{"compound": "tetragonal Sr4MgFe2O6S2", "space_group": "P-4m2, tetragonal", "system": "at a temperature of 300 K", "method": "r2SCAN", "cutoff frequency for 50% of the phonon heat transport in 100 nm grains [cm-1]": 88, "cutoff frequency for 90% of the phonon heat transport in 100 nm grains [cm-1]": 326}